Formula & Space group & Case & Theory & Remark & E_f [eV] \\
\hline
TlIn4I5 & Immm & neutral Cu interstitial, 30-atom cell, from the pure elements & GGA-PBEsol & - & 1.87 \\
Ni7Sn8 & P2/m & neutral Ni vacancy (site 1 of 5), 30-atom cell, Ni-rich & r²SCAN & - & 0.39 \\
ZrNbTi6Si8 & P2/m, monoclinic & neutral titanium vacancy (VTi) (site 3 of 4), 32-atom simulation cell, with respect to the elemental phases & TM & doubtful: it includes the strain energy of another functional's geometry & 2.16 \\
In5GaP6 & C222, orthorhombic & neutral native phosphorus interstitial (P_i), 24-atom simulation cell, with respect to the elemental phases & DFT-LDA & doubtful: it includes the strain energy of another functional's geometry & 2.88 \\
Ti6RuCu5 & P4mm, tetragonal & neutral copper vacancy (VCu) (site 3 of 5), 48-atom simulation cell, with respect to the elemental phases & GGA-PBEsol & - & 1.43 \\
Hf6RuAl2 & P-62m & neutral Al vacancy, 27-atom cell, from the pure elements & GGA-PBEsol & - & 3.03 \\
HgZn3Te4 & Pm & neutral Te vacancy (site 3 of 4), 32-atom cell, from the pure elements & MACE-MPA-0 (machine-learned potential) & - & 1.70 \\
ZrNbSb & I4/mmm & neutral Zr-on-Nb antisite, 30-atom cell, from the pure elements & GGA-PBEsol & - & -0.43 \\